Computed values

r2SCAN meta-GGA run on SrCaFeSnO6 (F-43m, cubic), 119Sn Mössbauer spectrum finished: chemical isomer shift of tin relative to SnO2 or CaSnO3 = 0.11 mm/s, quadrupole splitting (QS) at the Sn site = 0.00 mm/s
r2SCAN meta-GGA run on Sc4GaC2Sb (P-6m2) finished: 400–700 nm absorption cross section per volume of a sphere in water in the small-particle limit = 21 μm²/μm³, 700–1350 nm absorption cross section per volume of a sphere in water in the small-particle limit = 5.4 μm²/μm³